With r²SCAN+rVV10, we obtain for a surface O atom (bonded to 2 Hf, and to Al of the adsorbate; level with the adsorbate-free surface's top heavy atom) beside intact adsorbed AlMe2Cl on HfO₂(1̄11) (monoclinic, clean surface) (surface coverage 0.76 nm⁻²) a shortest O–Hf bond length of 2.06 Å, a max. O-Hf bond distance of 2.13 Å and a bond length between surface O and adsorbate Al of 1.76 Å.